First-principles data

Calculations on Ga_Si point defect close to the interface of amorphous SiO2 on amorphous InGaZnO4 (1.8 Å from interface 2 in a-SiO2, coordinated by 4 O) with HISS (remark: one site in one model; shallow levels aren't counted) yield a q(EF = E_VBM), a-InGaZnO4 of 1 e and a stable defect charge for the Fermi level at the bottom of the conduction band of amorphous InGaZnO4 of -1 e.